| Formula | Symmetry | System | Method | Remark | Result |
|---|---|---|---|---|---|
| Zn₅Rh₆B | #71 | (001) face, slab thickness = 12.2 Å | r2SCAN+SOC | - | vacuum work function 4.7 eV |
| Sc₃As₂Te | #139 | neutral Sc interstitial (Scᵢ), 30-site supercell, all Δμ = 0 relative to the elemental phases | PBEsol | - | formation energy E_f 3.4 eV |
| Cr3Si | Pm-3n | Co substituting for Cr, 1 in 24 | vdW-DF-C09 | - | N(E) within ~0.4 eV of EF 0.762 states/eV per atom |
| Sn₆Ni₅Mg₄ | #8 | - | BEEF-vdW | - | N(E) within ~0.4 eV of EF 0.465 states/eV per atom |
| Ge2Bi2Te5 | R3m | In substituting for Ge (site 2 of 2), 1 in 8 | r2SCAN | doubtful: it includes the strain energy of another functional's geometry | substitution energy E_sub -0.5 eV |
| ZnRh₂Nb | #139 | (100) face, slab thickness = 8.1 Å | r2SCAN | - | surface formation energy 2.4 J/m^2 |
| FeInF₃ | #221 | substitutional Hg on the In site (Hg_In), site fraction 1/8 | r2SCAN-L | doubtful: it includes the strain energy of another functional's geometry | substitution energy E_sub -0.1 eV |
| PbRh₃Mo₁₂ | #202 | - | MACE-MPA-0 (machine-learned potential) | - | polycrystalline shear wave velocity 2.724 km/s; ΘD (elastic) 361.7 K |
| RbKS | Pnma | As substituting for S, 1 in 8 | HISS | - | calculated largest energy gap near the Fermi level 1.515 eV; calculated energy gap between occupied and unoccupied states 1.515 eV; net spin magnetic moment per cell 1 μ_B; maximum atom-resolved spin moment 0.672 μ_B |
| LaH2Cl | R-3m | - | PET-OMat-S+D3(BJ) (machine-learned potential) | - | polycrystalline shear modulus in the Voigt-Reuss-Hill approximation 23.62 GPa; Young's modulus (Voigt–Reuss–Hill average) 58.18 GPa; C11 119.2 GPa; C12 28.29 GPa; C13 10.53 GPa; C33 39.43 GPa |
| Sc2NS | P63/mmc | (11-20) surface, 8.3 Å film | r2SCAN+D3(BJ) | - | N(E) within ~0.2 eV of EF 0.346 states/eV per atom |
| Mo₁₄WNb | #123 | neutral Mo vacancy defect (Vac_Mo) (site 5 of 5), 32-site supercell, all Δμ = 0 relative to the elemental phases | r2SCAN | - | formation energy E_f 3.3 eV |
| Al₅PdY | #123 | - | LDA | - | N(E) within ~0.4 eV of EF 0.323 states/eV per atom |
| Ga₂Ni₃Mn | #164 | (101̄0) face, slab thickness = 3.5 Å | PBEsol | - | N(E) within ~0.2 eV of EF 0.682 states/eV per atom; spin polarization near the Fermi level -36.12 %; maximum atom-resolved spin moment 3.509 μ_B |
| Co₈Zr₃Sc | #160 | substitutional Lu on the Sc site (Lu_Sc), site fraction 1/4 | PBEsol | - | substitution energy E_sub 0.4 eV |
| SrHfSb2 | R-3m | - | PET-OMat-S (machine-learned potential) | - | cell volume per atom 30 Å3/atom |